CsH2PO4 (P21/m) | PBE0@PBE | theoretical maximum gap around the Fermi energy 7.958 eV | theoretical gap between the highest occupied and lowest unoccupied levels 7.958 eV
alpha-zirconium nitride iodide, sheet, 2 layers | DFT (LDA) | valence band maximum below the vacuum level 6.05 eV
(0001) α-gallia surface (R-3c, no. 167), 6.7 Å film | HSE06@PBE | theoretical electronic band gap 4.87 eV [lab value: bulk Ga2O3 (α, corundum, R-3c): band gap 5.1 eV]
(11-20) intermetallic IrCu surface (P-6m2, no. 187), 4.0 Å film | DFT-PBEsol | work function φ 4.60 eV
3C-silicon carbide, B at the Si position (B_{Si}), 1 in 27 | SevenNet-l3i5 (machine-learned potential) | substitution energy E_sub 1.46 eV
(100) intermetallic TiW2 surface (Fmmm, no. 69), 6.3 Å film | DFT-PBE | theoretical electronic band gap 0.00 eV
In4TeSe2S (P3m1), Cl substituting for Se (site 2 of 2), 1 in 8 | PET-OMat-S+D3(BJ) (machine-learned potential) | substitution energy E_sub -0.25 eV
Sc2AlGaN4 (P4/mmm), neutral Al-on-Ga antisite, 32-atom cell | DFT-PBE | theoretical maximum gap around the Fermi energy 0.359 eV | theoretical gap between the highest occupied and lowest unoccupied levels 0.359 eV
(100) orthorhombic strontium zirconium oxide surface (Pnma, no. 62), 5.8 Å film | optB88-vdW | valence band maximum below the vacuum level 4.96 eV
ZrTi3O8 (Cmmm) | PBE0 | theoretical electronic band gap 4.20 eV
Ca3CdO4 (Cmmm), Cl substituting for O (next to 5 Ca and 1 Cd), 1 in 16 | DFT-r2SCAN | substitution energy E_sub 4.08 eV
ScInN2 (C2/m) | DFT-PBE (remark: doubtful) | effective mass of electrons 0.64 m_0
SiC2 (silicon dicarbide) (P-3m1, no. 164), (11-20) face, 4.4 Å film | WC | theoretical min. direct gap 0.174 eV
BiSbSeTe2 (R3m, no. 160) | DFT (LDA) | ΔHf -0.18 eV atom⁻¹
ordered In0.5Ga1.5NAs (Pm, no. 6) | RPBE | density of electronic states g(E) within roughly 0.4 eV on either side of the Fermi level 0.106 states/eV per atom
InBSb2 (P-4m2, no. 115), Ge at the In position (Ge_{In}), 1 in 8 | DFT-PBE (remark: doubtful: it includes the strain energy of another functional's geometry) | substitution energy E_sub 0.46 eV